Crystal; Space group; Functional; Magnetocrystalline anisotropy constant [MJ/m³]; Magnetic anisotropy ΔE [meV per magnetic atom]
Cl6LiMnNa; P312; r2SCAN with spin–orbit coupling; -0.0086; -0.011